Calculated properties

[transition-state theory on r2SCAN+rVV10] clean W(110), reaction AlCl3 → AlCl2* + Cl* at a full inhibitor layer of (dimethylamino)trimethylsilane (bound by SiMe3(NMe2) → SiC5H14N* + ½ H2; 2.0 per nm²), 1.48 nm² cell, gas at 10 Pa (remark: not checked against measurements; from a constrained structure, not a true saddle; other bonds change too; the inhibitors move aside, over an unknown barrier; the top may be a constrained point on the way into the layer; with estimated vibrations): log10 of the reverse rate constant in s⁻¹ (250 °C) = -4.7
[transition-state theory on r2SCAN+rVV10] amorphous Al₂O₃ with 7.2 OH/nm², reaction O-H* + HfCpCl3 → O-Hf(C5H5)Cl2* + HCl (HfCpCl3 = trichloro(cyclopentadienyl)hafnium), 1.11 nm² cell, gas at 10 Pa (remark: this method missed its lab check on sticking probabilities; a higher saddle may lie on the way; a lower path may exist; one patch of a glass that a learned potential made; other bonds change too; the slab has a lower form; with estimated vibrations): log10 of the reverse rate constant in s⁻¹ (250 °C) = 10.2, log10 of the reaction probability per collision (250 °C) = 0.0
[transition-state theory on optB88-vdW//r2SCAN+rVV10] model native oxide of Cu: Cu₂O(100), bridging OH coverage 5.6 per nm², reaction O-H* + WCl5 → O-WCl4* + HCl, 1.43 nm² cell, gas at 10 Pa (remark: r2SCAN+rVV10 missed its lab check on sticking probabilities; a lower, reacted state exists; with estimated vibrations): log10 of the reverse rate constant in s⁻¹ (250 °C) = 7.6, log10 of the reaction probability per collision (250 °C) = 0.0
[transition-state theory on rev-vdW-DF2//r2SCAN+rVV10] bare C54-TiSi2(001), reaction Si(nPr)(OMe)3 → C6H15O3Si* + H* (by C-H scission; Si(nPr)(OMe)3 = trimethoxy(propyl)silane), 1.57 nm² cell, gas at 10 Pa (remark: this method missed its lab check on sticking probabilities; a lower, reacted state exists; the slab has a lower form; with estimated vibrations): log10 of the reverse rate constant in s⁻¹ (250 °C) = 10.4, log10 of the reaction probability per collision (250 °C) = -0.2
[transition-state theory on optB88-vdW//r2SCAN+rVV10] clean Mo(110), reaction [C6H5N]H* + Mo(NMe2)4 → [C6H5N]Mo(NMe2)3* + HNMe2 (Mo(NMe2)4 = tetrakis(dimethylamido)molybdenum) at a full inhibitor layer of aniline (bound by aniline → C6H6N* + ½ H2; 2.6 per nm²), less one molecule per cell,, 1.54 nm² cell, gas at 10 Pa (remark: not checked against measurements; an unconfirmed saddle; with estimated vibrations): log10 of the reverse rate constant in s⁻¹ (250 °C) = 9.5, log10 of the reaction probability per collision (250 °C) = -1.8
[transition-state theory on optB88-vdW//r2SCAN+rVV10] bare Cu(111), reaction Hf(NMe2)4 → C8H23HfN4* + H* (by C-H scission; Hf(NMe2)4 = tetrakis(dimethylamido)hafnium) at a full inhibitor layer of hexafluoroacetylacetone (enol) (bound by Hhfac → C5HO2F6* + ½ H2; 2.7 per nm²), less one molecule per cell,, 1.48 nm² cell, gas at 10 Pa (remark: not checked against measurements; a product has no bond to the surface, and might desorb; an unconfirmed saddle; the inhibitors move aside, over an unknown barrier; with estimated vibrations): log10 of the reverse rate constant in s⁻¹ (250 °C) = 9.7
[transition-state theory on optB88-vdW//r2SCAN+rVV10] NH₂/NH-terminated amorphous Si₃N₄ (4.3 NH₂/nm², 4.3 NH/nm²), reaction N-H* + Si2Cl6 → N-Si(SiCl3)Cl2* + HCl, 1.16 nm² cell, gas at 10 Pa (remark: r2SCAN+rVV10 missed its lab check on sticking probabilities; its edge-sharing tetrahedra may be unusually reactive; one patch of a glass that a learned potential made; the adsorbed by-product has given its proton to another atom; the slab has a lower form): log10 of the reverse rate constant in s⁻¹ (250 °C) = 6.0
[transition-state theory on r2SCAN+rVV10] methylated amorphous SiO2 (a model of SiOCH), with 2.8 Si-CH3 and 1.4 OH per nm², reaction O-H* + Ru(acac)3 → O-Ru(acac)2* + Hacac (Ru(acac)3 = tris(acetylacetonato)ruthenium) at a full inhibitor layer of acetic acid (bound by AcOH + OH* → C2H3O2* + H2O; 0.7 per nm²), 1.45 nm² cell, gas at 10 Pa (remark: not checked against measurements; one patch of a glass that a learned potential made; the slab may have a lower form; with estimated vibrations): log10 of the reverse rate constant in s⁻¹ (250 °C) = 2.1, Arrhenius activation energy of desorption of the gaseous product (250 °C) = 1.24 eV, log10 of the prefactor of desorption of the gaseous product in s⁻¹ (250 °C) = 17.8, log10 of the rate constant of desorption of the gaseous product in s⁻¹ (250 °C) = 5.9, log10 of the reaction probability per collision (250 °C) = -22.5
[transition-state theory on r2SCAN+rVV10] clean Ru(0001), reaction Ru(EtCp)2 → C14H17Ru* + H* (by C-H scission; Ru(EtCp)2 = bis(ethylcyclopentadienyl)ruthenium) at a full inhibitor layer of (dimethylamino)trimethylsilane (bound by SiMe3(NMe2) → SiC5H14N* + ½ H2; 1.9 per nm²), less one molecule per cell,, 1.57 nm² cell, gas at 10 Pa (remark: not checked against measurements; an unconfirmed saddle; with estimated vibrations): log10 of the reverse rate constant in s⁻¹ (250 °C) = 10.8, log10 of the reaction probability per collision (250 °C) = 0.0
[transition-state theory on rev-vdW-DF2//r2SCAN+rVV10] pristine (100) surface of TiN, reaction Zr(NMe2)4 → C8H23N4Zr* + H* (by C-H scission, on the surface's metal atoms; Zr(NMe2)4 = tetrakis(dimethylamido)zirconium) at a full inhibitor layer of aniline (bound by aniline → C6H6N* + ½ H2; 4.5 per nm²), 1.78 nm² cell, gas at 10 Pa (remark: not checked against measurements; a higher saddle may lie on the way; an unconfirmed saddle; with estimated vibrations): log10 of the reverse rate constant in s⁻¹ (250 °C) = 6.9, log10 of the reaction probability per collision (250 °C) = -36.1
[transition-state theory on r2SCAN+rVV10] hydroxylated monoclinic ZrO2(-111), with 4.5 bridging OH per nm², reaction HfCp2Cl2 → Hf(C5H5)2Cl* + Cl* (HfCp2Cl2 = dichlorobis(cyclopentadienyl)hafnium), 1.33 nm² cell, gas at 10 Pa (remark: this method missed its lab check on sticking probabilities): log10 of the reverse rate constant in s⁻¹ (250 °C) = 8.4
[transition-state theory on optB88-vdW//r2SCAN+rVV10] amorphous HfO2 with 6.7 OH per nm², reaction O-H* + Hf(MeCp)2Me2 → O-Hf(MeCp)2Me* + CH4 (Hf(MeCp)2Me2 = dimethylbis(methylcyclopentadienyl)hafnium) at a full inhibitor layer of (dimethylamino)trimethylsilane (bound by SiMe3(NMe2) + H* → SiC3H9* + C2H7N; 2.5 per nm²), less one molecule per cell,, 1.19 nm² cell, gas at 10 Pa (remark: not checked against measurements; one patch of a glass that a learned potential made; other bonds change too; with estimated vibrations): log10 of the reverse rate constant in s⁻¹ (250 °C) = -17.6, Arrhenius activation energy of desorption of the gaseous product (250 °C) = 0.12 eV, log10 of the rate constant of desorption of the gaseous product in s⁻¹ (250 °C) = 11.7